First-principles data

[ωB97X-D3(BJ)] gaseous SnMe3(OAc), name: (acetato)trimethyltin: shortest center-to-ligand Sn-C distance = 2.116 angstrom, maximum centre-to-ligand Sn–C distance = 2.127 angstrom, shortest center-to-ligand Sn-O distance = 2.059 angstrom, maximum centre-to-ligand Sn–O distance = 2.781 angstrom, smallest angle subtended at tin by two bonded carbon atoms = 112 °, ∠(C–Sn–C)_max = 118 °